Compound, Space group, System, Functional, Remark, CBM depth below vacuum [eV]
monoclinic Bi3AsSe3 (010) surface, P2_1/m, 4.2 Å film, r²SCAN, -, 4.3
orthorhombic Zn2Cd3SeTe4 (010) surface, Imm2, 8.8 Å film, GGA-PBEsol, -, 4.0
MgCaS2, -, "(001)-oriented film, about 8 Å thick (on the ordered crystal's own axes), with Cd for the outermost Mg", GGA-PBEsol, -, 3.0
AlNbO4, C2/c, "(010) surface, 5.0 Å film", SOGGA, -, 3.4
tetragonal Bi2Pt2HfMg (110) surface, I-42d, 9.1 Å film, HSE, doubtful, 4.0
BiSF, -, "O substituting for S in a sheet, 14.3% O", HSE, doubtful, 4.9
antifluorite lithium sulphide (110) surface, -, 4.0 Å film, HSE06@PBE, -, 1.6
CsICl6, R-3m, "(11-20) surface, 10.0 Å film", GGA-PBEsol, -, 5.1
tetragonal TlFr4Br5 (100) surface, I4, 11.3 Å film, GGA-PBEsol, -, 1.4
monoclinic BiAuO2 (001) surface, P2_1/m, 11.8 Å film, HSE, -, 2.9
tetragonal SnCd2GeAs4 (100) surface, I-42m, 5.9 Å film, HSE, -, 4.6
CdHg2STe2, Imm2, "(100) surface, 11.2 Å film", rev-vdW-DF2, -, 4.7
Ga2S3, Cmc21, "sheet, 1 layer", rVV10, -, 5.2
NaMnCl3, R-3, "(0001) surface, 12.3 Å film", r²SCAN, -, 3.7
trigonal AlInAsSb (11-20) surface, P3m1, 4.3 Å film, HSE, -, 3.5
TlHClBr, Cm, "(010) surface, 10.0 Å film", GGA-PBEsol, -, 2.5